Simulation summary

[r²SCAN+rVV10] Ga2SbAs (space group Pmn21): total magnetic moment per atom = 0.00 μB/atom
[r²SCAN+U] Mg2Zn3Ti5O15 (space group Cc): total magnetic moment per atom = 0.00 μB/atom
[r²SCAN+rVV10] Al6(C3H8N6)F20·2H2O (space group P1): total magnetic moment per atom = 0.00 μB/atom
[r²SCAN] Tl₂HgSnS₄ (space group I4̄2m): total magnetic moment per atom = 0.00 μB/atom
[r²SCAN] NaLiB₂C₂ (space group P3̄m1): total magnetic moment per atom = 0.00 μB/atom
[PBE0] Sr₂SF₂ (space group P3̄m1): total magnetic moment per atom = 0.00 μB/atom
[r²SCAN+U] TiVO3 (space group C2/m): total magnetic moment per atom = 0.00 μB/atom
[r²SCANh] YMg₅Al₉C₁₀ (space group P1): total magnetic moment per atom = 0.00 μB/atom
[r²SCAN] MgSn(PO₄)₂ (space group C2/m): total magnetic moment per atom = 0.00 μB/atom
[r²SCAN] Zr4S5 (space group C2/m): total magnetic moment per atom = 0.00 μB/atom
[r²SCAN] BaTiNb2N4 (space group P4/nmm): total magnetic moment per atom = 0.00 μB/atom
[PBEsol] Ti₄VC₅ (space group I4/m): total magnetic moment per atom = 0.00 μB/atom
[HSE06] Ag₃Ir₅S₉ (space group P31m): total magnetic moment per atom = 0.00 μB/atom
[r²SCAN+U] Cu₈ZnCoTa₆O₂₄ (space group P1): total magnetic moment per atom = 0.00 μB/atom
[r²SCAN] LaSmTa₂O₈ (space group P2₁) (remark: 4f moments left out): total magnetic moment per atom = 0.00 μB/atom
[r²SCAN] BaLa₂S₂F₄ (space group I4/mmm): total magnetic moment per atom = 0.00 μB/atom